{"formula": "sinoite (Si₂N₂O)", "case": "Al_Si, charge +1, spin 1, about C1 symmetry, nucleus: Si with 1 O at 1.60 Å and 3 N at 1.70 to 1.77 Å, 1.77 Å from the atom with the most spin", "xc": "HSE06", "remark": "the isotropic part lacks core polarization", "isotropic hyperfine constant a(²⁹Si) [MHz]": 13.4, "²⁹Si anisotropic hyperfine parameter b (with A∥ = a + 2b) [MHz]": 0.27}
{"formula": "bare α-Al2O3(0001)", "case": "ordered monolayer of the carboxylic acid C7H6O2 (R-COOH → RCOO* + H*, R = phenyl, H* on a surface anion), 5.11 molecules per nm², 2 per cell", "xc": "rev-vdW-DF2", "remark": "this kind of calculation missed its lab check; such changes were mostly too negative", "WF shift vs. uncoated substrate (flat-band vacuum-level step) [eV]": -1.72}
{"formula": "bixbyite In₂O₃", "case": "Oᵢ–Oᵢ pair, minimum-energy configuration at every charge state", "xc": "HSE06", "remark": "not checked against measurements", "ε(0/-2) − E_VBM at ΔV/V = -1.5% (hydrostatic) [eV]": 2.425, "ε(0/-2) − E_VBM at ΔV/V = +1.5% (hydrostatic) [eV]": 2.395, "E_v-referenced 0/-2 charge-state transition energy at -2% biaxial strain in the (001) plane, most favourable orientation [eV]": 2.410, "E_v-referenced 0/-2 charge-state transition energy at +2% biaxial strain in the (001) plane, most favourable orientation [eV]": 2.375, "(0/-2) charge transition level above the VBM at -1% strain under uniaxial stress along [110], most favorable defect orientation [eV]": 2.415, "(0/-2) charge transition level above the VBM at +1% strain under uniaxial stress along [110], most favorable defect orientation [eV]": 2.422}
{"formula": "the reaction SiClN(CH3)2* → SiN(CH3)2* + Cl* on Si/Ti-terminated Ti5Si3(0001)", "xc": "r2SCAN+rVV10//rev-vdW-DF2", "remark": "not checked against measurements; run without spin, with rev-vdW-DF2's change with spin added; the program warned about an electronic state", "reaction energy with each species adsorbed separately [eV]": -0.95}
{"formula": "single Cu adatom on monolayer MoS2 under 3% of biaxial tension", "xc": "PBEsol", "remark": "the same calculation in r2SCAN+rVV10 missed its lab check on metal adatoms", "energy change on adsorbing an isolated atom on the surface (negative if bound) [eV]": -1.935}
{"formula": "reaction 3 Ir(EtCp)(cod)(g) + 5 SiH3N(CH3)2(g) → Ir3Si5(s) + 3 cyclo[C(CHCH3)CHCHCHCH](g) + 3 CHCCCH(g) + 17/2 C2H2(g) + 5 HCN(g) + 28 H2(g)", "case": "cod: 1,5-cyclooctadiene", "xc": "optB88-vdW//rev-vdW-DF2", "remark": "this method missed its lab check, putting depositions too far uphill", "electronic reaction energy ΔE_r [eV]": 44.74, "Δ_rG at 200 °C, p_i = 1 bar for every gas [eV]": 11.55, "Δ_rG at 300 °C, p_i = 1 bar for every gas [eV]": 5.92, "Δ_rG at 400 °C, p_i = 1 bar for every gas [eV]": 0.22}
{"formula": "amorphous In-Ga-Zn oxide (In:Ga:Zn = 1:3:2)", "case": "O atom (bonded to 2 Ga at 1.80 to 1.82 Å), defect-free, quenched sample 7", "xc": "r2SCAN with semicore states", "remark": "such values missed their lab check; a learned potential made the glass", "C_Q (e²qQ/h) of ¹⁷O [MHz]": 5.95}
{"formula": "baddeleyite-type HfO₂", "case": "v_Hf, charge -3, spin 1/2, about C1 symmetry, nucleus: O with 2 Hf at 2.05 to 2.09 Å and 1 O at 2.20 Å, with the most spin", "xc": "HSE06", "remark": "this charge is never the stable one", "¹⁷O principal hyperfine coupling constant (smallest in magnitude) [MHz]": 73.3, "¹⁷O A-tensor eigenvalue of intermediate magnitude [MHz]": 76.1, "¹⁷O principal hyperfine coupling constant (largest in magnitude) [MHz]": -288, "core spin-polarisation contribution to A_iso(¹⁷O) [MHz]": 104}
{"formula": "amorphous Ga-Zn oxide (Ga:Zn = 1:5)", "case": "O atom (bonded to 1 Ga and 3 Zn; 2.80 Å from the defect) at an O vacancy holding one H (charge -1; as H on metal; the missing O was bonded to 1 Ga and 3 Zn; nearest metals Zn at 1.4 Å, Zn at 1.9 Å, Zn at 2.0 Å, Ga at 2.3 Å and Zn at 3.3 Å)", "xc": "r2SCAN", "remark": "such values missed their lab check; a learned potential made the glass; it may ionize in a larger cell; metals trap two of the electrons, and in HSE06 such forms are almost never as stable as charge +1", "C_Q (e²qQ/h) of ¹⁷O [MHz]": 2.46, "electric field gradient asymmetry parameter": 0.85}
{"formula": "amorphous In-Ga-Zn oxide (In:Ga:Zn = 5:1:6)", "case": "Zn atom (neighbours O at 1.90, 1.97, 2.00 and 2.17 Å; nearest metal Zn at 2.95 Å; 4.84 Å from the defect) at an O vacancy (charge +1; the missing O was bonded to 1 In, 1 Ga and 1 Zn; nearest metals Ga at 1.8 Å, Zn at 2.1 Å, In at 2.4 Å, Zn at 3.3 Å and Zn at 3.8 Å)", "xc": "HSE06 on r2SCAN geometries", "remark": "a learned potential made the glass; it may ionize in a larger cell; this form is never the stable one in HSE06", "site-projected s spin magnetisation (PAW sphere) [electrons]": 0.004, "p contribution to the atom's net spin in its projector augmented-wave (PAW) sphere [electrons]": 0.004, "atomic d spin population ρ_d within the PAW radius [electrons]": 0.001}
{"formula": "the reaction Al(CH3CH(CH2)CH3)3Cl* → Al(CH3CH(CH2)CH3)3* + Cl* on Al-terminated Al3Ti(110)", "xc": "harmonic transition-state theory on rev-vdW-DF2", "remark": "this method missed its lab check on barriers; only an estimate, as no saddle converged", "log10 k_f(200 °C) in s⁻¹": 7.5, "log10 k_f(300 °C) in s⁻¹": 8.5, "log10 k_f(400 °C) in s⁻¹": 9.2, "log10(k_rev/s⁻¹) at 300 °C, per site at unit coverages": 9.8}
{"formula": "CF₃COOH-adsorbed hydroxylated m-ZrO₂ (1̄11) surface, 4.5 bridging OH groups/nm²", "case": "non-dissociative adsorption, θ = 0.75 nm⁻²", "xc": "r2SCAN+rVV10", "remark": "at best metastable, as a reacted form is lower in r2SCAN+rVV10; a bond of the surface opens", "shortest bond from adsorbate O to surface Zr [Å]": 2.14, "shortest bond from adsorbate C to surface O [Å]": 1.40, "shortest O-H···O hydrogen bond length, from the adsorbate's H to the acceptor [Å]": 1.67, "largest change in C-O bond length on adsorption [Å]": 0.144, "largest change in O-H bond length on adsorption [Å]": 0.024, "largest change in C-F bond length on adsorption [Å]": 0.011}
{"formula": "fcc Ir", "sg": "Fm3̄m, No. 225", "case": "Ga_Ir", "xc": "PBEsol", "remark": "this method missed its lab check", "change in defect formation energy at -1.5% volumetric strain under hydrostatic deformation [meV]": -3, "change in defect formation energy at +1.5% volumetric strain under hydrostatic deformation [meV]": -4, "formation energy relative to the unstrained crystal at -2% biaxial strain in the (111) plane [meV]": -48, "formation energy relative to the unstrained crystal at +2% biaxial strain in the (111) plane [meV]": -48, "strain-induced shift in formation energy, uniaxial stress along [100], ε = -1% [meV]": -5, "strain-induced shift in formation energy, uniaxial stress along [100], ε = +1% [meV]": -6}
{"formula": "gas-phase reaction HfI4 + Si(OH)(NH2)3 → Hf(OSi(NH2)3)I3 + HI", "case": "second reactant: a molecular model of a silanol on nitride; surface modeled: silicon nitride", "xc": "PBE0-D3(BJ)//ωB97X-D3(BJ)", "remark": "not checked against measurements; another of the model's groups binds in the highest saddle, which may lie too low", "298 K activation enthalpy for the singlet channel measured from the separated-reactant asymptote [kJ mol⁻¹]": -50.6}
{"formula": "gas-phase ion-pair formation e⁻ + Zn(NEt2)2 → Zn(NEt2)⁻ + NEt2⁺ (rearranged) + e⁻", "xc": "r2SCAN-D4//ωB97X-D3(BJ)", "remark": "not checked against measurements", "reaction threshold energy from thermochemistry at 0 K [eV]": 6.93}
{"formula": "one Re atom on a free-standing pristine SnS₂ monolayer with the octahedral 1T structure", "case": "at the global minimum of the potential energy surface", "xc": "r2SCAN+rVV10", "distance of the atom from the monolayer mid-plane [Å]": 0.08, "Bader charge of Re [e]": 1.23, "Hirshfeld moment on Re [μB]": 0.73, "total spin magnetic moment [μB]": 1, "shortest rhenium–sulfur distance [Å]": 2.34}
{"formula": "the reaction SiIN(CH3)2* → N(CH3)2* + SiI* on Si-terminated C54-TiSi2(111)", "xc": "rev-vdW-DF2", "remark": "this method missed its lab check", "E_a from the adsorbed reactant [eV]": 0.51}
{"formula": "Mo(c-CCHCHCHCH)* → Mo* + c-CCHCHCHCH* on Mo(111)", "xc": "rev-vdW-DF2", "remark": "this method missed its lab check; the saddle has no imaginary mode on a rigid slab", "E_a from the adsorbed reactant [eV]": 0.76}
{"formula": "bare TiN(100) slab", "case": "reaction RuO4 → RuO4* (between the inhibitors) at a full inhibitor layer of acetylacetone (enol) (bound by Hacac → C5H7O2* + ½ H2; 3.4 per nm²), supercell area 1.78 nm², p_gas = 10 Pa", "xc": "transition-state theory on optB88-vdW//r2SCAN+rVV10", "remark": "not checked against measurements; each molecule is taken to wait as the bound ion; from a constrained structure, not a true saddle; its electronic state is in doubt; the adsorbed precursor is ionized, so this holds only at about one per cell; the top may be a constrained point on the way into the layer; with estimated vibrations", "Arrhenius E_a of the reaction from the adsorbed state at 250 °C [eV]": 1.06, "log k (base 10, k in s⁻¹) for the surface reaction from the adsorbed state at 250 °C": 1.8}
{"formula": "M-phase (P21/c) Hf₀.₅Zr₀.₅O₂ (011) film with 8 layers of metal ions and vacuum on both sides", "case": "Hf/Zr in alternate layers, double-sided adsorption, 4 H₂O per side, cell area 38 Å²", "xc": "r2SCAN+rVV10", "remark": "not checked against measurements; some molecules are loosely bound and turn easily; sensitive to the arrangement of H", "cation interlayer relaxation Δd_1,2 vs. bulk (counted from the higher-E_vac surface) [%]": 2.9, "cation interlayer relaxation Δd_2,3 vs. bulk (counted from the higher-E_vac surface) [%]": -0.8, "cation interlayer relaxation Δd_3,4 vs. bulk (counted from the higher-E_vac surface) [%]": 1.7, "cation interlayer relaxation Δd_4,5 vs. bulk (counted from the higher-E_vac surface) [%]": -0.4, "cation interlayer relaxation Δd_5,6 vs. bulk (counted from the higher-E_vac surface) [%]": 1.8, "cation interlayer relaxation Δd_6,7 vs. bulk (counted from the higher-E_vac surface) [%]": -0.9}
{"formula": "nitrided SiO2 on Si(110)", "case": "Si atom (bonded to 3 O at 1.60 to 1.62 Å and 1 N at 1.72 Å; 0.9 Å into the amorphous SiO2 from the interface) in a stack", "xc": "r2SCAN ΔSCF on HSE06 geometries", "remark": "atoms' shifts narrowly missed their lab check; one small model of the interface; the frozen core made Si's shifts 12% too large in test molecules; includes this model's interface dipole", "ΔE_B(Si 2p) referenced to the average line position inside the silicon [eV]": 3.01}
{"formula": "interstitial F in amorphous In-Ga oxide (In:Ga = 3:1)", "case": "at a site where it rests at charge -1 as a fluoride ion, with F bonded to Ga at 2.02 Å, In at 2.39 Å, In at 2.44 Å, Fermi level at the conduction band minimum, against ½F2", "xc": "HSE06 (relaxed in HSE06)", "remark": "a learned potential made the glass; not checked against measurements; one site in one model", "ΔE_f (charge -1) [eV]": -2.47}
{"formula": "reaction between surface-bound N₂H₄ and one fluorine adatom to give NH₂NH and HF, both adsorbed, on the N-terminated (101̄1) face of epsilon-phase TaN", "xc": "harmonic transition-state theory on rev-vdW-DF2", "remark": "this method missed its lab check on barriers; a reactant or product has no intact minimum", "log10 of the forward rate coefficient in s⁻¹ per surface site at 200 °C, for unit coverages of the reactants": -4.2, "log10 of the forward rate coefficient in s⁻¹ per surface site at 300 °C, for unit coverages of the reactants": -0.9, "log10 of the forward rate coefficient in s⁻¹ per surface site at 400 °C, for unit coverages of the reactants": 1.4}
{"formula": "two-atom system of uncharged Kr and Ag in free space", "case": "b = 0 trajectory on the lowest electronic state found, as a function of relative translational energy", "xc": "scalar-relativistic ωB97M-V", "remark": "not checked against measurements", "distance of closest approach r_0 at E = 1000 eV [Å]": 0.664, "distance of closest approach r_0 at E = 3000 eV [Å]": 0.4708}
{"formula": "bixbyite Y₂O₃", "case": "Be_Y, site 8a, first coordination shell 6 × O, average site–O distance 2.28 Å", "xc": "DD-RSH-CAM", "remark": "the host's gap may be too wide; this method missed its lab check", "transition level ε(2+/3+) measured from the VBM [eV]": 1.97, "transition level ε(2+/3+) measured down from the CBM [eV]": 5.11, "transition level ε(-/0) measured from the VBM [eV]": 2.55, "transition level ε(-/0) measured down from the CBM [eV]": 4.53}
{"formula": "clean Si(100)-p(2×2) with buckled dimers", "case": "O atom (bonded to H and O) of intact adsorbed H2O2, surface coverage 0.85 nm⁻²", "xc": "HSE06 ΔSCF on r2SCAN+rVV10 geometries", "remark": "at best metastable, as a reacted form is lower; less sure, as electrons probably drifted into a level that the hole pulls down", "O 1s XPS binding energy referred to the vacuum level of the surface before adsorption and calibrated to a single measured peak [eV]": 537.90}
{"formula": "the reaction BH3* + Cl* → BH2* + HCl* on Cu(111)", "xc": "harmonic transition-state theory on rev-vdW-DF2", "remark": "this method missed its lab check on barriers", "log10 of the forward rate coefficient in s⁻¹ per surface site at 200 °C, for unit coverages of the reactants": -2.6, "log10 of the forward rate coefficient in s⁻¹ per surface site at 300 °C, for unit coverages of the reactants": 0.3, "log10 of the forward rate coefficient in s⁻¹ per surface site at 400 °C, for unit coverages of the reactants": 2.3, "log10(k_rev/s⁻¹) at 300 °C, per site at unit coverages": 11.3}
{"formula": "Se vacancy near the interface of h-BN on monolayer WSe2", "case": "1.6 Å into monolayer WSe₂ from interface 2, site bonded to 3 W", "xc": "HSE06+D3(BJ)", "remark": "one site in one model; this method missed its lab check", "isotropic hyperfine coupling constant A_iso of the 183W nucleus with the most spin density, charge state -1 [MHz]": -16.1}
{"formula": "YAG (Y₃Al₅O₁₂)", "case": "Ru_Al, site 16a, first coordination shell 6 × O, average site–O distance 1.92 Å", "xc": "r2SCAN with HSE06 band edges", "remark": "less sure for a partly filled d or f shell; the host's gap may be too narrow", "transition level ε(+/2+) measured from the VBM [eV]": 1.98, "transition level ε(+/2+) measured down from the CBM [eV]": 4.28, "transition level ε(0/+) measured from the VBM [eV]": 3.19, "transition level ε(0/+) measured down from the CBM [eV]": 3.06, "transition level ε(-/0) measured from the VBM [eV]": 4.43, "transition level ε(-/0) measured down from the CBM [eV]": 1.83}
{"formula": "bcc W(001)/O (14.9 atoms/nm²)/bcc W(001) interface", "case": "bottom-up layer sequence, 0° between close-packed rows", "xc": "PBEsol", "remark": "the same calculation in r2SCAN missed its lab check; an idealized interface", "work of separation for the easiest cleavage plane [J/m²]": 2.81}
{"formula": "the reaction SiH2OH* → SiHOH* + H* on Ru/Si-terminated CsCl-type RuSi(110)", "xc": "rev-vdW-DF2", "remark": "not checked against measurements", "reaction energy with each species adsorbed separately [eV]": 0.21}
{"formula": "amorphous InGaZnO4 (cooled at 3 K/ps)", "case": "O atom (bonded to 2 Ga and 1 Zn at 1.80 to 1.99 Å), defect-free, quenched sample 4", "xc": "LAK on r2SCAN geometries", "remark": "such values missed their lab check; a learned potential made the glass", "C_Q (e²qQ/h) of ¹⁷O [MHz]": 4.97}